r2SCAN+rVV10 predicts that RbRuHCl6 (P-1) has a net magnetic moment μ of 0.00 μ_B/atom.
DFT-r2SCAN gives BaCaAg (Pmm2) a net magnetic moment μ of 0.03 μ_B/atom.
DFT-r2SCAN gives Sc₅Mg₄Zn (P4/mmm) a net magnetic moment μ of 0.03 μ_B/atom.
DFT-r2SCAN gives TiMnCoGa (F4̄3m) a net magnetic moment μ of 1.11 μ_B/atom.
DFT-r2SCAN gives MnCuAu14 (Amm2) a net magnetic moment μ of 0.00 μ_B/atom.
DFT-r2SCAN predicts that ScZrCu (I4mm) has a net magnetic moment μ of 0.20 μ_B/atom.
DFT-r2SCAN gives Ta₃FeRu₂ (Cmmm) a net magnetic moment μ of 0.35 μ_B/atom.
DFT-r2SCAN gives NiIr8 (I4/mmm) a net magnetic moment μ of 0.00 μ_B/atom.